Simulation summary

| Crystal | Symmetry | Case | Theory | Remark | Result |
|---|---|---|---|---|---|
| RuGe(110) | #221 | 4.3 Å slab | r2SCAN | doubtful: it includes the strain energy of another functional's geometry | surface energy 1.53 J/m² |
| Li4H3ZnN3 | #44 | - | PBE | - | mean electronic relative permittivity 4.192 |
| TiZrHfN3(010) | #44 | 8.9 Å slab | r2SCAN | - | density of states within about 0.2 eV of the Fermi level 0.437 states/eV per atom |
| In5GaSe4S2 | Cm | - | HSE06@PBE | - | theoretical band gap 1.18 eV |